Calculations on the H_i–Zr_Y center in cubic Y2O3 (charge 0, C1 symmetry, atom: the defect's H, with 4 Y and 6 O as neighbours) with r²SCAN yield a single-atom (Einstein) wavenumber (stiffest axis, with all other atoms held) of 1158 cm-1, a single-atom (Einstein) wavenumber (middle axis, with all other atoms held) of 1097 cm-1 and a single-atom (Einstein) wavenumber (softest axis, with all other atoms held) of 914 cm-1.
With r²SCAN, we obtain for the P_In–P_In center in zinc blende InP (space group F-43m) (charge +2, Cs symmetry, atom: the defect's P with the longer distance to its nearest P, with 4 P as neighbours) (remark: the defect has a further local mode, which wasn't calculated; further local modes may be missing; may depend on the cell's size and k-points) a single-atom (Einstein) wavenumber (stiffest axis, with all other atoms held) of 309 cm-1, a single-atom (Einstein) wavenumber (middle axis, with all other atoms held) of 290 cm-1 and a single-atom (Einstein) wavenumber (softest axis, with all other atoms held) of 249 cm-1.
Calculations on the Vac_As–C_As center in zinc blende GaAs (charge 0, C1 symmetry, atom: the defect's C, with 4 Ga as neighbours) with r²SCAN yield a single-atom (Einstein) wavenumber (stiffest axis, with all other atoms held) of 594 cm-1, a single-atom (Einstein) wavenumber (middle axis, with all other atoms held) of 547 cm-1 and a single-atom (Einstein) wavenumber (softest axis, with all other atoms held) of 498 cm-1.
With r²SCAN, we obtain for the O_As–Be_Al center in B3 AlAs (charge 0, C3v symmetry, atom: the defect's Be, with 3 As as neighbours) a single-atom (Einstein) wavenumber (stiffest axis, with all other atoms held) of 536 cm-1, a single-atom (Einstein) wavenumber (middle axis, with all other atoms held) of 535 cm-1 and a single-atom (Einstein) wavenumber (softest axis, with all other atoms held) of 303 cm-1.
With PBEsol at r²SCAN's lattice, we obtain for the Fe_Ga–F_N center in alpha-GaN (charge +2, Cs symmetry, atom: the defect's F, with 1 Fe and 3 Ga as neighbours) a single-atom (Einstein) wavenumber (stiffest axis, with all other atoms held, 72-site cell, one k-point) of 258 cm-1.
Calculations on the O_Se–Cl_Se center in 2H-WSe2 (space group P6_3/mmc) (2H polytype, at the measured lattice, charge 0, Cs symmetry, atom: the defect's Cl, with 3 W and 1 O as neighbours) with r²SCAN yield a single-atom (Einstein) wavenumber (stiffest axis, with all other atoms held) of 278 cm-1, a single-atom (Einstein) wavenumber (middle axis, with all other atoms held) of 242 cm-1 and a single-atom (Einstein) wavenumber (softest axis, with all other atoms held) of 152 cm-1.
Calculations on the La_Zr–C_O center in monoclinic ZrO2 (charge +3, at a 3-fold site of O, C1 symmetry, atom: the defect's C, with 2 O and 2 Zr as neighbours) with r²SCAN (remark: the structure may be metastable in r2SCAN) yield a single-atom (Einstein) wavenumber (stiffest axis, with all other atoms held) of 1059 cm-1, a single-atom (Einstein) wavenumber (middle axis, with all other atoms held) of 985 cm-1 and a single-atom (Einstein) wavenumber (softest axis, with all other atoms held) of 523 cm-1.
With r²SCAN, we obtain for the Vac_O–C_O center in HfZrO4 (space group Pc) (polar orthorhombic phase, Hf and Zr in alternate (001) planes, charge +3, at a 3-fold site of O, C1 symmetry, atom: the defect's C, with 1 O, 2 Hf and 1 Zr as neighbours) a single-atom (Einstein) wavenumber (stiffest axis, with all other atoms held) of 853 cm-1, a single-atom (Einstein) wavenumber (middle axis, with all other atoms held) of 532 cm-1 and a single-atom (Einstein) wavenumber (softest axis, with all other atoms held) of 383 cm-1.
With r²SCAN, we obtain for the Vac_In–Si_In center in CuAu-type InGaAs2 (In and Ga in alternate (001) planes (the real alloy is mostly random), charge -2, Cs symmetry, atom: the defect's Si, with 4 As as neighbours) a single-atom (Einstein) wavenumber (stiffest axis, with all other atoms held) of 331 cm-1, a single-atom (Einstein) wavenumber (middle axis, with all other atoms held) of 312 cm-1 and a single-atom (Einstein) wavenumber (softest axis, with all other atoms held) of 308 cm-1.
With r²SCAN, we obtain for the P_Ge–N_O center in α-quartz GeO2 (space group P3_121) (charge 0, C1 symmetry, atom: the defect's N, with 1 P and 1 Ge as neighbours) a single-atom (Einstein) wavenumber (stiffest axis, with all other atoms held) of 1133 cm-1, a single-atom (Einstein) wavenumber (middle axis, with all other atoms held) of 546 cm-1 and a single-atom (Einstein) wavenumber (softest axis, with all other atoms held) of 304 cm-1.
With r²SCAN, we obtain for Al on Si's site next to interstitial O in 4H-SiC (space group P63mc) (4H polytype, charge +1, Cs symmetry, atom: the defect's Al, with 1 O and 3 C as neighbours) a single-atom (Einstein) wavenumber (stiffest axis, with all other atoms held) of 494 cm-1, a single-atom (Einstein) wavenumber (middle axis, with all other atoms held) of 452 cm-1 and a single-atom (Einstein) wavenumber (softest axis, with all other atoms held) of 370 cm-1.
Calculations on B on Al's site next to a vacancy of N in wurtzite AlN (space group P63mc) (charge -1, C1 symmetry, atom: the defect's B, with 2 N and 2 Al as neighbours) with r²SCAN yield a single-atom (Einstein) wavenumber (stiffest axis, with all other atoms held) of 705 cm-1, a single-atom (Einstein) wavenumber (middle axis, with all other atoms held) of 693 cm-1 and a single-atom (Einstein) wavenumber (softest axis, with all other atoms held) of 518 cm-1.
With r²SCAN, we obtain for the P_Ge–B_Ge center in diamond-cubic Ge (at the measured lattice, charge 0, C3v symmetry, atom: the defect's P, with 1 B and 3 Ge as neighbours) a single-atom (Einstein) wavenumber (stiffest axis, with all other atoms held) of 307 cm-1, a single-atom (Einstein) wavenumber (middle axis, with all other atoms held) of 307 cm-1 and a single-atom (Einstein) wavenumber (softest axis, with all other atoms held) of 304 cm-1.
Calculations on C on N's site next to P on Si's site in Si2N2O (space group Cmc21) (charge +1, C1 symmetry, atom: the defect's C, with 1 P and 2 Si as neighbours) with RPBE at r²SCAN's lattice yield a single-atom (Einstein) wavenumber (stiffest axis, with all other atoms held) of 931 cm-1.
Calculations on the Zr_Hf–Si_Hf center in polar orthorhombic HfO2 (space group Pca2_1) (charge 0, C1 symmetry, atom: the defect's Si, with 5 O as neighbours) with r²SCAN yield a single-atom (Einstein) wavenumber (stiffest axis, with all other atoms held) of 495 cm-1, a single-atom (Einstein) wavenumber (middle axis, with all other atoms held) of 460 cm-1 and a single-atom (Einstein) wavenumber (softest axis, with all other atoms held) of 392 cm-1.
Calculations on the Te_Si–S_Si center in diamond cubic Si (space group Fd-3m) (charge 0, C3v symmetry, atom: the defect's S, with 3 Si as neighbours) with RPBE at r²SCAN's lattice yield a single-atom (Einstein) wavenumber (stiffest axis, with all other atoms held, 64-site cell, one k-point) of 266 cm-1.
Calculations on the P_Si–N_O center in hafnon (HfSiO4) (charge 0, Cs symmetry, atom: the defect's P, with 1 N and 3 O as neighbours) with r²SCAN yield a single-atom (Einstein) wavenumber (stiffest axis, with all other atoms held) of 788 cm-1, a single-atom (Einstein) wavenumber (middle axis, with all other atoms held) of 683 cm-1 and a single-atom (Einstein) wavenumber (softest axis, with all other atoms held) of 631 cm-1.
With r²SCAN, we obtain for the N_O–N_O center in c-In2O3 (charge +1, C2 symmetry, atom: one of the defect's two N, with 1 N, 3 In and 1 O as neighbours) a single-atom (Einstein) wavenumber (stiffest axis, with all other atoms held) of 734 cm-1, a single-atom (Einstein) wavenumber (middle axis, with all other atoms held) of 437 cm-1 and a single-atom (Einstein) wavenumber (softest axis, with all other atoms held) of 432 cm-1.
Calculations on the Zr_Ga–Be_Ga center in β-Ga2O3 (space group C2/m) (charge 0, at a 4-fold site of Ga and a 6-fold site of Ga, C1 symmetry, atom: the defect's Be, with 4 O as neighbours) with RPBE at r²SCAN's lattice yield a single-atom (Einstein) wavenumber (stiffest axis, with all other atoms held) of 699 cm-1.
With r²SCAN, we obtain for P on Si's site next to a vacancy of Zr in ZrSiO4 (space group I41/amd) (charge -1, C1 symmetry, atom: the defect's P, with 4 O as neighbours) a single-atom (Einstein) wavenumber (stiffest axis, with all other atoms held) of 815 cm-1, a single-atom (Einstein) wavenumber (middle axis, with all other atoms held) of 746 cm-1 and a single-atom (Einstein) wavenumber (softest axis, with all other atoms held) of 639 cm-1.
With r²SCAN, we obtain for the H_i–Be_B center in c-BN (charge 0, Cs symmetry, atom: the defect's H, with 1 N and 1 Be as neighbours) a single-atom (Einstein) wavenumber (stiffest axis, with all other atoms held) of 3202 cm-1, a single-atom (Einstein) wavenumber (middle axis, with all other atoms held) of 1615 cm-1 and a single-atom (Einstein) wavenumber (softest axis, with all other atoms held) of 887 cm-1.
Calculations on Ag on Zn's site next to Na on Zn's site in wurtzite ZnO (space group P63mc) (charge 0, Cs symmetry, atom: the defect's Na, with 4 O as neighbours) with r²SCAN (remark: a nearby empty level may soften the modes too much) yield a single-atom (Einstein) wavenumber (stiffest axis, with all other atoms held) of 284 cm-1, a single-atom (Einstein) wavenumber (middle axis, with all other atoms held) of 279 cm-1 and a single-atom (Einstein) wavenumber (softest axis, with all other atoms held) of 265 cm-1.
With r²SCAN, we obtain for the H_i–Ga_Al center in theta-Al2O3 (space group C2/m) (charge -1, C1 symmetry, atom: the defect's H, with 2 Al as neighbours) a single-atom (Einstein) wavenumber (stiffest axis, with all other atoms held) of 2050 cm-1, a single-atom (Einstein) wavenumber (middle axis, with all other atoms held) of 1793 cm-1 and a single-atom (Einstein) wavenumber (softest axis, with all other atoms held) of 1205 cm-1.
Calculations on the H_i–B_Be center in wurtzite BeO (charge -4, C1 symmetry, atom: the defect's B, with 1 H, 1 O and 5 Be as neighbours) with r²SCAN (remark: the structure may be metastable in r2SCAN) yield a single-atom (Einstein) wavenumber (stiffest axis, with all other atoms held) of 1032 cm-1, a single-atom (Einstein) wavenumber (middle axis, with all other atoms held) of 803 cm-1 and a single-atom (Einstein) wavenumber (softest axis, with all other atoms held) of 781 cm-1.
With r²SCAN, we obtain for the O_P–Mg_Ga center in cubic GaP (charge 0, C3v symmetry, atom: the defect's O, with 1 Mg and 3 Ga as neighbours) (remark: the cell may be too small) a single-atom (Einstein) wavenumber (stiffest axis, with all other atoms held) of 369 cm-1, a single-atom (Einstein) wavenumber (middle axis, with all other atoms held) of 287 cm-1 and a single-atom (Einstein) wavenumber (softest axis, with all other atoms held) of 287 cm-1.